Q: What does r²SCAN ΔSCF give for a beryllium dopant on a gallium site adjacent to an indium dopant on a gallium site in monoclinic Ga₂O₃ (charge -1, on the Ga site with 4 O at 1.84 to 1.87 Å and the Ga site with 6 O at 1.94 to 2.07 Å, atom: O with 1 Be at 1.65 Å, 1 Ga at 1.91 Å and 1 In at 2.08 Å, 1.7 Å from the defect) (remark: such values missed their lab check)?
A: The oxygen 1s core-electron binding energy minus its value at the same site in the defect-free lattice is -1.14 eV, the ΔEB(O 1s) relative to the perfect-crystal O site average is -1.36 eV, the initial-state component of the oxygen 1s XPS chemical shift, referenced to the same crystallographic site in the defect-free host is -1.17 eV and the final-state term of the O 1s CLS (referenced to the equivalent site in the defect-free bulk) is 0.03 eV.

Task: estimate the r²SCAN ΔSCF result for a vacancy of N in Si2N2O in Cmc21 (charge +3, atom: O with 3 Si at 1.76 to 1.93 Å, 4.6 Å from the defect) (remark: such values missed their lab check; metastable, as the same atoms form a lower defect; a lower, rearranged state exists).
Answer: EB(O 1s) − EB(O 1s, perfect crystal) 2.73 eV, initial-state contribution to the O 1s core-level shift relative to the perfect crystal 3.15 eV and final-state term of the O 1s CLS (referenced to the defect-free bulk) -0.42 eV

Task: estimate the r²SCAN ΔSCF result for an O atom (neighbours Ga at 1.80 Å (which has 4 O), Ga at 1.86 Å (6 O), Ga at 2.33 Å (5 O); 3.69 Å from the defect) at an O vacancy (charge 0; the missing O was bonded to 3 Ga; nearest metals Ga at 1.3 Å, Ga at 1.4 Å, Ga at 3.0 Å, Ga at 3.2 Å and Ga at 3.5 Å) in amorphous GaZnO_x (Ga/Zn = 5/1) (remark: not checked against measurements; a learned potential made the glass; includes a lasting rearrangement of the glass).
Answer: EB(O 1s) − ⟨EB(O 1s, defect-free film)⟩ -1.10 eV

Q: What does LAK ΔSCF on r²SCAN geometries give for an O atom (neighbours In at 2.08 Å (which has 5 O), In at 2.18 Å (5 O), In at 2.27 Å (4 O), In at 2.35 Å (5 O); 2.91 Å from the defect) at an O vacancy holding two H (charge 0; as two H on metals; the missing O was bonded to 2 In and 1 Ga; nearest metals In at 1.8 Å, In at 2.1 Å, Ga at 2.9 Å, In at 3.2 Å and In at 3.5 Å) in amorphous 10:1:1 indium-gallium-zinc oxide (remark: not checked against measurements; a learned potential made the glass)?
A: The EB(O 1s) − ⟨EB(O 1s, defect-free film)⟩ is 0.03 eV.

Q: What does PBEsol ΔSCF on r²SCAN+rVV10 geometries give for an O atom (in C4H9O; bonded to C, and to Ti of the surface; accepting an H bond from O) of the adsorbed product of the step OH* + tBuOH → OtBu* + H2O on hydroxylated anatase TiO₂(001) slab with 4.7 terminally bound OH per nm² of surface (coverage = 0.78/nm2) (remark: not checked against measurements; the real surface's full reconstruction is left out; the product may have lower forms)?
A: The core-level O 1s binding-energy shift (relative to O bonded to H and C in gaseous tBuOH) is -1.68 eV.

Q: What does PBEsol ΔSCF on HSE06 geometries give for an O atom (bonded to 2 Si at 1.62 to 1.70 Å and 1 Hf at 2.42 Å; 2.5 Å from the defect's centre; 0.9 Å into the amorphous SiO2 from the SiO2/HfO2 interface nearest the channel's upper face) at an O vacancy (charge 0; 1.6 Å into the amorphous SiO2 from the SiO2/HfO2 interface nearest the channel's upper face) in a stack of (001) silicon with HfO₂ over an interlayer of SiO₂ (remark: atoms' shifts narrowly missed their lab check; one small model of the interface)?
A: The ΔEB(O 1s) relative to the average inside the defect-free amorphous SiO₂ on the upper channel surface is 0.54 eV, the initial-state (ground-state) contribution to the O 1s CLS vs. the mean line in defect-free amorphous SiO₂ on the upper face of the channel is 0.89 eV and the O 1s shift, final-state (screening) part, relative to the mean line inside the defect-free amorphous SiO₂ on the upper face of the channel is -0.35 eV.

Q: What does HSE06 ΔSCF give for an O atom (bonded to 3 Hf at 2.05 to 2.12 Å; 0.3 Å from the defect's centre; 3.1 Å into the monoclinic HfO2 from the interface) at an O vacancy (charge +2; 3.4 Å into the monoclinic HfO2 from the interface) in a stack of monoclinic HfO2(001) on amorphous SiO2 (remark: atoms' shifts narrowly missed their lab check; one small model of the interface; atoms move off their sites; the defect has rebonded away from its first site)?
A: The O 1s XPS peak shift on the binding-energy scale, measured from the mean position inside the defect-free monoclinic-phase HfO₂ is 0.64 eV.

Q: What does r²SCAN ΔSCF give for a gallium dopant on a germanium site adjacent to hydrogen at an interstitial site in tetragonal GeO₂ (charge 0, atom: O with 1 H at 0.99 Å, 2 Ge at 1.98 to 2.01 Å and 1 Ga at 2.06 Å, 1.0 Å from the defect) (remark: such values missed their lab check)?
A: The EB(O 1s) − EB(O 1s, perfect crystal) is 1.69 eV, the initial-state contribution to the O 1s core-level shift relative to the perfect crystal is 1.36 eV and the final-state term of the O 1s CLS (referenced to the defect-free bulk) is 0.33 eV.

Q: What does PBEsol ΔSCF on HSE06 geometries give for an O atom (bonded to 1 Si at 1.80 Å and 2 Al at 1.84 to 1.95 Å; 1.8 Å from the defect's centre; 1.6 Å into the amorphous Al2O3 from the interface) at a Si dangling bond (backed by two Si and one O) (charge +1; 0.1 Å into the Si from the interface) in a stack of Si(001)–Al₂O₃ interface (remark: atoms' shifts narrowly missed their lab check; one small model of the interface)?
A: The O 1s core-level shift with respect to the mean binding energy in the interior of a-Al₂O₃ without the defect is 0.92 eV, the O 1s initial-state shift with respect to the average binding energy in the interior of the amorphous Al₂O₃ without the defect is 1.80 eV and the O 1s final-state shift, referenced to the mean peak position in the interior of the pristine amorphous Al₂O₃ is -0.88 eV.

Task: estimate the r²SCAN ΔSCF on HSE06 geometries result for an O atom (bonded to 1 Al at 1.86 Å and 2 In at 2.02 to 2.15 Å; 4.6 Å from the defect's centre; 0.6 Å into the amorphous In3GaZn2O8 from the interface) at an O vacancy (charge 0; 1.2 Å into the amorphous Al2O3 from the interface) in a stack of amorphous Al₂O₃ on an amorphous In₃GaZn₂O₈ substrate (remark: atoms' shifts narrowly missed their lab check; one small model of the interface).
Answer: O 1s core-level shift with respect to the mean binding energy in the interior of a-In₃GaZn₂O₈ without the defect -0.39 eV

Task: estimate the PBEsol ΔSCF on r²SCAN geometries result for Al on Hf's site next to Nb on Hf's site in monoclinic HfO2 in P21/c (charge 0, atom: O with 1 Al at 2.02 Å, 1 Nb at 2.05 Å and 1 Hf at 2.13 Å, 2.0 Å from the defect) (remark: such values missed their lab check).
Answer: oxygen 1s core-electron binding energy minus its value at the same site in the defect-free lattice -0.04 eV and ΔEB(O 1s) relative to the perfect-crystal O site average -0.28 eV

Task: estimate the HSE06 ΔSCF on r²SCAN geometries result for an O atom (neighbours In at 2.08 Å (which has 5 O), In at 2.15 Å (5 O), In at 2.24 Å (6 O)) in amorphous InGaO_x (In/Ga = 2/1) (quenched structure 4, no defects) (remark: not checked against measurements; a learned potential made the glass).
Answer: EB(O 1s) − ⟨EB(O 1s, defect-free film)⟩ -0.53 eV

Q: What does r²SCAN ΔSCF on HSE06 geometries give for an O atom (bonded to 4 La at 2.37 to 2.52 Å; 2.7 Å from the defect's centre; 3.1 Å into the amorphous La2O3 from the interface) at an O vacancy (charge +1; spin moment 1 μB; 3.5 Å into the amorphous La2O3 from the interface) in a stack of amorphous La₂O₃ on an amorphous HfO₂ substrate (remark: atoms' shifts narrowly missed their lab check; one small model of the interface; the mean of any spin-split line)?
A: The O 1s binding energy shift with respect to the same atom without the defect is 0.05 eV.

Q: What does r²SCAN ΔSCF on HSE06+D3(BJ) geometries give for an O atom (bonded to 3 Hf at 2.01 to 2.15 Å; 2.4 Å from the defect's centre; 6.5 Å into the amorphous HfO2 from the other interface) at an O vacancy (charge +2; 5.1 Å into the amorphous HfO2 from the interface) in a stack of monolayer MoS₂ capped with amorphous HfO₂ (remark: atoms' shifts narrowly missed their lab check; one small model of the interface; includes a wider rearrangement of the stack)?
A: The O 1s core-level shift with respect to the mean binding energy in the interior of a-HfO₂ without the defect is 0.93 eV.

Task: estimate the PBEsol ΔSCF on r²SCAN+rVV10 geometries result for an O atom (bonded to H and C, and to Ga of the surface) of intact adsorbed MeOH on pristine In₀.₅Ga₀.₅As (110) facet (coverage = 0.69/nm2) (remark: not checked against measurements; the alloy is an ordered stand-in).
Answer: ΔBE(O 1s) vs. O bonded to H and C in MeOH(g) -0.87 eV

Task: estimate the HSE06 ΔSCF on r²SCAN+rVV10 geometries result for an O atom (bonded to C, and to La of the surface; accepting an H bond from O) of intact adsorbed acetylacetone (enol) on hydroxylated hexagonal La₂O₃(0001) (10.0 OH/nm²) (coverage = 0.83/nm2) (remark: not checked against measurements; one of several forms of this termination; the surface is metastable, as it has a lower form; at best metastable, as a reacted form is lower; a bond of the surface opens; a little less sure, as it converged slowly).
Answer: O 1s core-electron binding energy (CEBE) shift referenced to O attached to C in an isolated Hacac molecule -2.83 eV